Simulation summary

| Crystal | Symmetry | System | Method | Remark | Result |
|---|---|---|---|---|---|
| HfO2-on-SiO2 dielectric stack on the (001) surface of silicon | - | O atom (bonded to 1 Si at 1.56 Å and 1 Hf at 2.01 Å with an angle of 126°; 5.9 Å from the defect's centre; 0.1 Å into the amorphous HfO2 from the SiO2/HfO2 interface nearest the channel's upper face) at an O vacancy (charge 0; 0.9 Å into the amorphous SiO2 from the SiO2/HfO2 interface nearest the channel's upper face) in a stack | r²SCAN ΔSCF on HSE06 geometries | atoms' shifts narrowly missed their lab check; one small model of the interface; includes a wider rearrangement of the stack; its carriers may lie in a trap of the stack's own; atoms move off their sites; a lower structure may be missing | ΔBE (O 1s, same atom, with defect minus without) 0.04 eV |
| TS of the protolysis ReCl5(g) + CH3CH(CH3)OH(g) → Re(CH3CH(CH3)O)Cl4(g) + HCl(g) | - | via the spin-triplet route | ωB97X-D3(BJ) | - | abs(ν_imag) 852 1/cm; overall charge on the first reactant's atoms by Hirshfeld (stockholder) partitioning -0.13 e; spin density summed over the first reactant's atoms 1.97 |
| amorphous InGaZnO4 with 6.9 OH/nm² | - | band of the Si-H stretch of SiH2 bonded to N and O (the higher in wavenumber of 2 such; one mode per cell) at the reacting site before the step O-H* + O-SiH2(NHtBu)* → (O)2SiH2* + tBuNH2 (earlier: SiH2(NHtBu)2 binds at O-H and loses NHtBu as tBuNH2), 1.2 nm² per periodic cell | rev-vdW-DF2 | one small patch, and a learned potential made the glass | mean internuclear distance r of the bonds taking part in the stretch 1.487 Å |
| rutile germanium dioxide | - | complex of oxygen-site nitrogen and oxygen-site nitrogen, energetically preferred configuration in each charge state | DD-r²SCAN | the supercell may bias an open shell's anisotropy; not checked against measurements | lowest principal value of the force dipole tensor at defect charge q = 0 (positive when it dilates the crystal) 5.3 eV; intermediate principal elastic dipole component, charge 0 (sign convention: positive = expansive) 8.7 eV; maximum eigenvalue of the elastic dipole tensor P_ij for q = 0 (positive = expansive) 9.3 eV |
| the reaction Ru(PhEt)(chd)(g) + 5/2 CH3OH(g) → Ru(s) + 7 C2H4(g) + 5/2 CO(g) | - | PhEt: ethylbenzene, chd: 1,3-cyclohexadiene | RPBE//rev-vdW-DF2 | this method missed its lab check, putting depositions too far uphill | reaction energy from total electronic energies 3.69 eV; ΔG_rxn (200 °C, each gas at 1 bar) -1.75 eV; ΔG_rxn (300 °C, each gas at 1 bar) -2.75 eV; ΔG_rxn (400 °C, each gas at 1 bar) -3.75 eV |
| gas-phase dissociative ionization e⁻ + WHEt5 → WHEt4⁺ (rearranged) + C2H5 + 2 e⁻ | - | - | r²SCAN-D4//ωB97X-D3(BJ) | not checked against measurements; a ground state's spin is unsure | thermochemical threshold at 0 K 7.33 eV |
| Si2N2O | Cmc21 | vanadium (V, which isn't a vacancy) on Si's site, charge -2, spin 3/2, about C1 symmetry, nucleus: Si with 1 O at 1.64 Å and 3 N at 1.65 to 1.75 Å, 3.06 Å from the atom with the most spin | HSE06 | the isotropic part lacks core polarization | ²⁹Si isotropic hf coupling (A_xx + A_yy + A_zz)/3 -8.05 MHz; ²⁹Si dipolar hyperfine coupling T (A∥ = a_iso + 2T) -0.53 MHz |
| bond-breaking step HCOOH* → COOH* + H* on chlorine-precovered rhodium (211), 5.6 Cl nm⁻² | - | slab cell with a surface area of 1.07 nm² | harmonic transition-state theory on RPBE//rev-vdW-DF2 | the barrier may be too high, as the path starts above the reactants' lowest state; any barrier to entering the layer is left out | log10 of the reactive sticking probability at 300 °C, assuming no blocking by the layer -12.9 |
| (110) surface of molybdenum, initially bare, with 7.2 bromine atoms added per square nanometer | - | recoil ejection of Br from the surface, outermost Br atom with 3 Br-Mo bonds to the surface, recoil along the outward surface normal, 0.84 nm² cell, 0 K | r²SCAN molecular dynamics | not checked against measurements | estimated outward translational energy of the desorbed Br atom after a recoil of 4.202 eV 0.22 eV; estimated outward translational energy of the desorbed Br atom after a recoil of 5.535 eV 1.58 eV |
| B-decorated Σ5 (310)[001] symmetric tilt grain boundary in bcc W | - | solute coverage 1.26 atoms/nm² | RPBE | the same calculation in r2SCAN missed its lab check | strongest-binding-site segregation energy, relative to the most stable site in bulk W (negative if bound) -3.93 eV |
| Cl substituting for Co at the coincidence interface of B20 CoSi(001) with Ru(0001) | - | substituting for Co 0.4 Å from the interface plane, one solute atom per 0.96 nm², matched at 5:15 surface cells, rotated by 11.6°, Ru strained by 2.5% and -1.4% | r²SCAN | not checked against measurements; an idealized interface, with no sites tried inside the Ru; r2SCAN probably overstates its magnetism; may not be fully relaxed; the host has moments that may be an artifact; the interface was relaxed in a higher electronic state | E_seg vs. substitutional solute in bulk CoSi (E_seg < 0: segregation favored) -2.51 eV |
| a-InZnO (In:Zn = 1:5) | - | O atom (bonded to 4 Zn; 1.69 Å from the defect) at an O vacancy (charge +2; the missing O was bonded to 1 In and 3 Zn; nearest metals Zn at 1.7 Å, Zn at 1.9 Å, Zn at 2.5 Å, In at 2.7 Å and Zn at 3.3 Å) | r²SCAN | such values missed their lab check; a learned potential made the glass; includes a lasting rearrangement of the glass | ¹⁷O QCC (C_Q) -2.98 MHz; electric-field-gradient (EFG) asymmetry η 0.49 |
| gaseous Si(OMe)3(OtBu) | - | name: (tert-butoxy)trimethoxysilane | G0W0@ωB97X-D3(BJ)//ωB97X-D3(BJ) | - | ionization energy of occupied level 19, counted from the highest, degenerate levels grouped 19.2 eV |
| Ti3SiC2 (titanium silicon carbide) | P63/mmc, #194 | tin interstitial | RPBE on r²SCAN geometries | not checked against measurements; it pushes an atom of Si off its site | dissolution energy of Sn, referenced to bulk Sn 1.61 eV |
| hafnon (hafnium silicate) | - | complex of silicon-site boron and a silicon-on-hafnium antisite defect, energetically preferred configuration in each charge state | HSE06 | the pair may not be bound; its two charges lie on unlike sites or axes; not checked against measurements | trap level E_t − E_v (-2/-3) 6.17 eV; d(E_T − E_V)/dp, -2/-3 level 53 meV/GPa; pressure coefficient of the energy separation from the (-2/-3) level up to the CBM -28 meV/GPa |
| hydroxylated α-Al2O3(0001) slab carrying 15.3 bridging OH groups per square nanometre | - | reaction O-H* + GeCl4 → O-GeCl3* + HCl (first ligand exchange), A_cell = 1.37 nm² | HSE06-D3(BJ)//r²SCAN+rVV10 | r2SCAN+rVV10 missed its lab check on barriers | E_a (from the adsorbed state) 0.58 eV; energy of the activated complex with the isolated reactants taken as zero -0.04 eV; effective barrier with desorption included (largest climb from any state to a later one along the reaction path) 0.60 eV |
| wurtzite ZnO with 16.7% Na and 16.7% Y on the cation sublattice | - | fully relaxed, single Zn32Na8Y8O48 SQS | r²SCAN+rVV10 | - | mass per unit volume 5.079 g cm⁻³; effective polar phonon frequency perpendicular to c 301 1/cm; effective polar optical phonon frequency parallel to the c axis 288 1/cm |
| gaseous La(tBu)2 | - | name: bis(tert-butyl)lanthanum | ωB97M-V//ωB97X-D3(BJ) | not checked against measurements | AEA (anion rearranges) 0.63 eV |
| β-Si3N4(0001) with 6.0 F and 6.0 NH per nm² | - | etch step (*N)2(*NH)SiF + H2O(g) → (*N)(*NH)SiF(OH) + *NH (H2O breaking the Si-N back bond (to *N)), 1.50 nm² cell | rev-vdW-DF2//r²SCAN+rVV10 | not checked against measurements | E_ads of the reactant (negative if bound) -0.39 eV; energy change on forming the product from the separated reactants 0.82 eV; ΔE_r for the best of the sites examined (separated reactants to product) 0.12 eV |
| Zn_2 cluster on the bare buckled-dimer Ge(100) surface in its p(2×2) cell | - | most stable cluster geometry obtained, surface reaction not included | rev-vdW-DF2 | the same calculation in r2SCAN+rVV10 missed its lab check; may include a change of the surface itself | binding energy per atom relative to isolated adatoms (positive = bound) 0.03 eV; detachment energy of one atom to an isolated adatom 0.05 eV; energy per atom above the bulk-metal reference 0.22 eV; average binding energy per atom of the supported cluster, free-atom reference (positive = bound) 0.88 eV |
| polar orthorhombic (Pca21) Hf0.5Zr0.5O2 with La on 12.5% of the cation sites and Mo on 6.25% of the cation sites | - | stress-free, one quasi-random Hf13Zr13La4Mo2O64 cell, single domain, axis 1 the long one and 3 along the polarization as counted from fluorite | HSE06 | not checked against measurements; the polar phase is strongly distorted | C11 106 GPa; C22 316 GPa; C33 289 GPa; C23 108 GPa; C13 8 GPa; C12 76 GPa |
| Zn adatom on a freestanding 2H-MoS2 monolayer | - | - | dielectric-dependent range-separated hybrid r²SCAN | such values missed their lab check | trap level E_t − E_v (+1/0) 0.79 eV; trap depth E_c − E_t (+1/0) 1.96 eV; (+1/0) charge transition level relative to the vacuum level -5.87 eV |
| t-phase Hf0.5Zr0.5O2 (P42/nmc) with 6.25% Ho (cation-site basis) and 1.56% compensating O vacancies (O-site basis) | - | fully relaxed, single Hf15Zr15Ho2O63 SQS | r²SCAN | the same calculation in r2SCAN+rVV10 missed its lab check | energy difference from the polar Pca2_1 phase, E − E(Pca2_1) 24.9 meV per formula unit |
| tellurium-doped BP (F-43m) with a dopant concentration of 6.7×10²⁰ atoms/cm³ (1.56% of the phosphorus replaced) | - | regularly spaced neutral dopants, constrained to the pristine r2SCAN cell | r²SCAN | the same calculation in HSE06 missed its lab check | optical effective mass change with SOC relative to the value without SOC (undoped host, rigid bands, equal electron count) 0.0 % |
| antipolar Pbca-HfO2 with 6.25% of the host cations replaced by aluminum and 6.25% by tantalum | - | Hf28Al2Ta2O64 SQS supercell, one configuration, matched to the polar phase's (001) plane at -2% biaxial strain, own lowest-energy orientation | r²SCAN | not checked against measurements | shortest pseudocubic lattice parameter 4.891 Å; middle pseudocubic lattice parameter 5.151 Å; longest pseudocubic lattice constant 5.200 Å |
| amorphous Zn2SiO4 with one added Rh atom | - | q = 0, mean over supercells | r²SCAN+rVV10 on r²SCAN geometries | not checked against measurements; a learned potential made the glass; a lower path may be missing; the glass settles at the lowest site, which raises the barrier | overall barrier to travel 10 Å from the most stable position 2.08 eV |
| Cl2 + clean bixbyite Y2O3(111) system | - | undissociated, 0.52 molecules/nm² | r²SCAN+rVV10 | at best metastable, as a reacted form is lower in r2SCAN+rVV10 | Bader charge on the adsorbate (net, positive for electron loss) -0.37 e; adsorbate-induced shift of the vacuum level 0.59 eV |
| 4H-silicon carbide | - | silicon-site potassium, 4H polytype, quasi-cubic (k) Si site, charge state +1, 2 unpaired electrons, no free-carrier scattering, 1×10²⁰ cm⁻³, 300 K, RTA | r²SCAN + T-matrix and Boltzmann transport | this method missed its lab check on dopants that give free carriers; the defect's scattering is probably a little low; leaves out scattering by the defect's spin or reorientation | frequency up to which the spectral thermal conductivity integrates to 50% of κ_lat 2.6 THz; phonon mean free path at 50% cumulative thermal conductivity 1300 nm |
| uncovered InAs(110) | - | band of the In-N stretch of N bonded to two C and In (mixed with the skeletal bend at N bonded to two C and In; one mode per cell) at the reacting site after the step SiMe3(NMe2) → SiMe3* + NMe2*, 1.6 nm² per periodic cell | PBEsol | not checked against measurements; the product may have lower forms | infrared band strength per cell for out-of-plane polarisation 1.8 km/mol |
| the aqueous cleavage of the Si-O bond of SiF3-OSiH3 (a cluster model of SiO2) by F⁻ | - | 4 further explicit waters, etchant at 1 mol/L, an alternative to the lowest path found, associative path | r²SCAN-D4/SMD//B3LYP-D4 | this method missed its lab check; rough, as a constrained structure stands in for a saddle | ΔG‡ at 25 °C (maximum rise in G from the reactants or any prior minimum) 30.7 kJ/mol |
| amorphous HfO2 with 6.7 OH/nm² | - | reaction O-H* + ZnEt2 → O-ZnEt* + C2H6 (first ligand exchange), in-plane supercell area 1.19 nm² | ωB97M-V//r²SCAN+rVV10 | not checked against measurements; one patch of a glass that a learned potential made | reactant adsorption energy (negative if bound) -1.10 eV; reaction energy after desorption of the gaseous product, relative to the separated reactants -1.89 eV; ΔE_rxn from the separated reactants to the separated products, at the most favourable site found -2.01 eV; reaction energy ΔE, separated reactants → adsorbed products (before desorption) -2.22 eV; desorption energy of the gaseous product 0.34 eV |
| Si2H6* → SiH3SiH2* + H* on a CoSi(100) slab (Co/Si-terminated) with a preadsorbed Cp coverage of 1.9 nm⁻² | - | slab cell with a surface area of 1.56 nm² | rev-vdW-DF2 | this method missed its lab check on clean surfaces' barriers; the clean surface's value is doubtful; the clean surface's cell may differ in width | ΔE_TS relative to the clean surface (gas-phase reference for both) -0.09 eV |